{"compound": "PbHg7SSe7", "space_group": "P3m1, trigonal", "method": "HSE", "theoretical band gap Eg [eV]": 0.27}
{"compound": "Pb3ZnSTe3", "space_group": "R3m, rhombohedral", "method": "HSE", "theoretical band gap Eg [eV]": 1.39}
{"compound": "Al2S3", "space_group": "Pbcn, orthorhombic", "system": "at the lattice parameters of Ga2S3", "lab value": "unstrained Al2S3 (P61): band gap 4.1 eV", "method": "HSE", "theoretical band gap Eg [eV]": 3.56}
{"compound": "VSn", "space_group": "P213", "method": "vdW-DF3-opt2", "theoretical band gap Eg [eV]": 0.00}
{"compound": "fluorite-type PtAl2", "space_group": "Fm-3m", "lab value": "band gap 0 eV (a metal, no gap)", "method": "HSE", "theoretical band gap Eg [eV]": 0.00}
{"compound": "K2Ag2ThS4", "space_group": "C2/m, monoclinic", "method": "B3PW91", "theoretical band gap Eg [eV]": 2.86}
{"compound": "Ba2LaNbO6", "space_group": "C2/m, monoclinic", "method": "LC-ωPBE", "theoretical band gap Eg [eV]": 10.09}
{"compound": "La2STeH2", "space_group": "P-3m1", "method": "GGA-PBEsol", "theoretical band gap Eg [eV]": 1.64}
{"compound": "B20 NiSi", "system": "(001) biaxial strain, ε = -2%", "lab value": "unstrained NiSi (Pnma): band gap 0 eV (metallic, no gap)", "method": "AM05", "theoretical band gap Eg [eV]": 0.00}
{"compound": "Cd5S4Se", "space_group": "Cm, monoclinic", "method": "M08-HX", "theoretical band gap Eg [eV]": 4.00}
{"compound": "Al7N2P4As", "space_group": "R3m, rhombohedral", "system": "at the lattice parameters of Ga7N2P4As", "method": "HSE", "theoretical band gap Eg [eV]": 0.52}
{"compound": "Nb3Mo3PtAl", "space_group": "Pmm2, orthorhombic", "method": "HSE", "theoretical band gap Eg [eV]": 0.00}